DFT results

With r²SCAN molecular dynamics, we obtain for one impact of a neutral 8 eV He atom on bare W(100) surface (normal impact, in-plane distance from the aim point 0.46 Å for outermost-layer W and 1.80 Å for W at depth 1.5 Å, sample at 0 K, depths referenced to the topmost host atom, negative outward) (remark: one trajectory, not a mean) a distance from the projectile to its nearest atom (at 20.2 fs) of 2.15 Å, a distance from the projectile to its nearest atom (at 23.7 fs) of 2.82 Å, a distance from the projectile to its nearest atom (at 27.2 fs) of 3.26 Å and a distance from the projectile to its nearest atom (at 30.6 fs) of 3.71 Å.
Calculations on one impact of a neutral 14.3 eV Xe atom on bare Pt(111) surface (target at 0 K, bombarded at 45° to the normal, line of incidence 1.63 and 1.95 Å from two Pt atoms in the top surface plane, depth zero at the highest host atom, negative on the vacuum side) with r²SCAN molecular dynamics (remark: one trajectory, not a mean) yield a distance from the projectile to its nearest atom (at 89.2 fs) of 2.17 Å, a distance from the projectile to its nearest atom (at 96.3 fs) of 2.14 Å, a distance from the projectile to its nearest atom (at 128.4 fs) of 2.14 Å, a distance from the projectile to its nearest atom (at 171.5 fs) of 3.12 Å, a distance from the projectile to its nearest atom (at 213.3 fs) of 4.04 Å and a distance from the projectile to its nearest atom (at 255.2 fs) of 4.78 Å.
With r²SCAN molecular dynamics, we obtain for one impact of a neutral 50 eV Ar atom on p(2×2)-reconstructed clean Si(100) with buckled dimers (incident at 75° from the normal, on a line that passes 0.90 Å from Si at the top and 1.96 Å from Si 0.7 Å below the top, slab at 0 K, depths below the host's highest atom, negative above it) (remark: one trajectory, not a mean) a distance from the projectile to its nearest atom (at 112.8 fs) of 3.89 Å.
Calculations on one impact of a neutral 25 eV Cl atom on clean m-HfO2(-111) (incident along the normal, aimed at a point 0.1 Å from the highest Hf atom, on a line that passes 1.69 Å from O at the top and 0.10 Å from Hf 0.9 Å below the top, slab at 0 K, depths below the host's highest atom, negative above it) with r²SCAN molecular dynamics (remark: one trajectory, not a mean) yield a distance from the projectile to its nearest atom (at 33.9 fs) of 1.87 Å, a distance from the projectile to its nearest atom (at 42.1 fs) of 2.38 Å, a distance from the projectile to its nearest atom (at 50.1 fs) of 2.76 Å and a distance from the projectile to its nearest atom (at 58.3 fs) of 3.19 Å.